Simulation summary

When tetragonal V₅S₄ (vanadium sulfide) (I4/m, No. 87) is calculated with DFT-r2SCAN, the density is 4.77 g/cc, the formation energy with respect to competing phases is 96 meV atom⁻¹, the cohesive energy per atom is 4.99 eV atom⁻¹ and the density of states at the Fermi level is 0.29 per eV per atom.
When rhombohedral Ge₂TeS (R3̄m, No. 166) is calculated with DFT-r2SCAN, the density is 5.50 g/cc, the formation energy with respect to competing phases is 154 meV atom⁻¹ and the cohesive energy per atom is 3.28 eV atom⁻¹.